Q: What does HSE06 hybrid DFT give for RbPO3 (space group Cc)?
A: The magnetic moment per atom is 0.00 μB/atom.

Q: What does r2SCAN meta-GGA give for UCo3B2 (space group P6/mmm)?
A: The magnetic moment per atom is 0.27 μB/atom.

Task: estimate the r2SCAN meta-GGA result for LiCuFe2Se4 (space group P-42m).
Answer: magnetic moment per atom 0.00 μB/atom

Q: What does r²SCAN+rVV10 give for Li2BaGeSe4 (space group I-42m)?
A: The magnetic moment per atom is 0.00 μB/atom.

Q: What does HSE06 hybrid DFT give for Rb2HgF4 (space group I4/mmm)?
A: The magnetic moment per atom is 0.00 μB/atom.

Q: What does r2SCAN meta-GGA give for MgTi2Ag2 (space group I4/mmm)?
A: The magnetic moment per atom is 0.00 μB/atom.

Q: What does r2SCAN meta-GGA give for Lu2TlPb2 (space group P4/mbm)?
A: The magnetic moment per atom is 0.00 μB/atom.

Q: What does DFT (PBE) give for MnV2O6 (space group I4122)?
A: The magnetic moment per atom is 0.00 μB/atom.

Task: estimate the r²SCAN+rVV10 result for PdPt2Cl6 (space group C2/m).
Answer: magnetic moment per atom 0.00 μB/atom

Task: estimate the r²SCAN+U result for Mo2O4F (space group C2/c).
Answer: magnetic moment per atom 0.00 μB/atom

Q: What does r²SCAN+U give for Li3CoFe3O8 (space group P1)?
A: The magnetic moment per atom is 0.00 μB/atom.

Task: estimate the r2SCAN meta-GGA result for Ni2TaSn (space group Fm-3m).
Answer: magnetic moment per atom 0.00 μB/atom

Task: estimate the r²SCAN+rVV10 result for Nb4N5 (space group I4/m).
Answer: magnetic moment per atom 0.00 μB/atom

Q: What does r2SCAN meta-GGA give for Mn3SnH (space group Pm-3m)?
A: The magnetic moment per atom is 0.00 μB/atom.

Task: estimate the r²SCAN+rVV10 result for K2AgVCl6 (space group C2/m) (remark: the magnetic order is undecided).
Answer: magnetic moment per atom 0.20 μB/atom

Q: What does r²SCAN+rVV10 give for Ta2CS (space group P6_3/mmc)?
A: The magnetic moment per atom is 0.00 μB/atom.